With r2SCAN+D3(BJ), we obtain for Ti3Se2Te4 [P-3m1, trigonal] (on the lattice of Zr3Se2Te4) an elastic constant C33 of 8.37 GPa, an elastic constant C44 of 7.61 GPa and a Poisson's ratio (Hill average) of 0.106. With PBEsol, we obtain for 4BS (Pb5SO8) (-1% biaxial strain in the (001) plane) a lowest optical phonon at the zone centre (negative if imaginary) of 24.96 cm⁻¹. With rVV10, we obtain for C8H24In2N2 [P2_1/c, monoclinic] (remark: doubtful: two programs disagree under rVV10) a volume of 9 Å³/atom. With SevenNet-l3i5+D3(BJ) (machine-learned potential), we obtain for SrSb4O6Br2 [I4/mmm, tetragonal] (-0.75% biaxial strain in the (001) plane) an energy relative to the unstrained cell of 0.963 meV/atom and a mean in-plane stress, positive in tension of -1.180 GPa.